Computed values

hybrid DFT (HSE06) predicts that KLiPuO3 (P21/m) has a theoretical E_g^dir of 2.86 eV.
DFT (r2SCAN) predicts that Rb2CN2 (C2/m) has a hull distance of 0.0 meV per atom, an E_coh of 4.30 eV/atom and a crystallographic density D_x of 3.39 g/cm³.
DFT (r2SCAN) gives Ba5(AsO4)2(SO4)S (Pm) a stiffness matrix element C46 of 0.4 GPa.
r²SCAN+U shifted to the HSE06 gap gives Sr2YFe2AlO7 (Ima2) a theoretical absorption threshold measured from the band-gap energy of 0.38 eV, an E_onset (direct absorption, α = 10/μm) of 4.58 eV, an absorption coefficient at 589 nm from direct transitions of 0.00 per μm and a theoretical maximum power conversion efficiency of a 0.5 μm thick solar cell from direct absorption of 8.3 %.
r²SCAN+rVV10 gives TlLaCdCl6 (P-31c) a heat of formation of -1.94 eV/atom.
DFT (r2SCAN) predicts that Pd3GeAs (Pmc21) has a Pd 4d electron count per atom (filled states) of 9.2, a Pd 4d-band center vs. E_F (occupied states) of -3.59 eV, a Ge 4s electron count per atom (filled states) of 1.5, a Ge 4s-band center vs. E_F (occupied states) of -9.16 eV, a Ge 4p electron count per atom (filled states) of 2.6 and a Ge 4p-band center vs. E_F (occupied states) of -4.04 eV.
r²SCAN+rVV10 predicts that C16H30Al2N2O2 (P-1) has a stiffness matrix element C11 of 15.4 GPa, a stiffness matrix element C12 of 8.2 GPa, a stiffness matrix element C13 of 10.8 GPa, a stiffness matrix element C22 of 19.4 GPa, a stiffness matrix element C23 of 7.8 GPa and a stiffness matrix element C33 of 20.8 GPa.
DFT (r2SCAN) predicts that LaRh2Sn (R-3m) has a density of states at the Fermi level with spin-orbit coupling of 0.49 per eV per atom.
DFT (r2SCAN) gives Ti3VS6 (R-3) a heat of formation of -1.56 eV/atom.
DFT (r2SCAN) gives CaSc4Se5 (C2/m) a minimum Sc–Se interatomic distance of 2.64 Å and a minimum Ca–Se interatomic distance of 2.84 Å.
DFT (r2SCAN) gives Sr4PtAu (P4/mmm) a σ_abs/V for a small spherical nanoparticle in water at λ = 400–700 nm of 51 μm²/μm³ and a σ_abs/V for a small spherical nanoparticle in water at λ = 700–1350 nm of 5.7 μm²/μm³.
DFT (r2SCAN) gives SrMn5P3 (Cmcm) a minimum Mn–P interatomic distance of 2.32 Å and a minimum Sr–P interatomic distance of 3.12 Å.
DFT (r2SCAN) predicts that EuCo2Ga8 (Pbam) has a mean Bader atomic volume of europium of 18.7 Å^3, a mean Bader atomic volume of cobalt of 13.4 Å^3 and a mean Bader atomic volume of gallium of 16.2 Å^3.
DFT (r2SCAN) gives Li2CoCrS4 (C2/m) a size of the Co NMR quadrupolar coupling C_Q of 12.3 MHz, a highest Co NQR frequency of 2.61 MHz, an EFG tensor eigenvalue V_zz for Cr of -0.97 ×10²¹ V/m², a η_Q(Cr) of 0.41, a size of the Cr NMR quadrupolar coupling C_Q of 3.53 MHz and a highest Cr NQR frequency of 1.81 MHz.
DFT (r2SCAN) gives YAg3 (I4/mmm) an Y 4d contribution to N(E_F) in states per eV per Y atom of 1.01 and an Ag 4d contribution to N(E_F) in states per eV per Ag atom of 0.044.
DFT (r2SCAN) predicts that YGaSi (I41md) has an Y 4d contribution to N(E_F) in states per eV per Y atom of 0.23, a Ga 4s contribution to N(E_F) in states per eV per Ga atom of 0.025, a Ga 4p contribution to N(E_F) in states per eV per Ga atom of 0.078 and a Si 3p contribution to N(E_F) in states per eV per Si atom of 0.069.